DFT results

1. MnO2 (I4/m): DFT-PBEsol (remark: not the ground state; doubtful) electron effective mass m* 1.74 mₑ
2. NaPb4Ta3O12 (#229): DFT-r2SCAN atomic volume 13.6 Å³ per atom
3. CeTeF (#194): PBEsol+SOC N(E) within ~0.2 eV of E_F 2.781 states/eV per atom, maximum atom-resolved spin moment 0.865 Bohr magnetons, largest single-atom μ_orb (magnitude) 0.883 Bohr magnetons
4. Y2Si2Se7 (C2/m): DFT-r2SCAN average first-shell bond length around the Se site 2.265 Å
5. Ba2PbTe3 (#164): DFT-HSE06 electron effective mass m* 0.27 mₑ
6. Nb2C (P-3m1), +2.25% biaxial strain in the (10-10) plane, other dimensions held: AM05 N(E) within ~0.2 eV of E_F 0.495 states/eV per atom, mean Fermi velocity ⟨v_F⟩ 2.783 10⁵ m/s, strain energy per atom 22.63 meV/atom, mean in-plane stress (negative in compression) 11.12 GPa
7. Mg4WTe3O16 (#5), (001) in-plane biaxial strain of -1%: DFT-PBEsol electron effective mass m* 0.49 mₑ
8. C8H4Cr2S8P2 (#64): r2SCAN+rVV10 atomic volume 20.3 Å³ per atom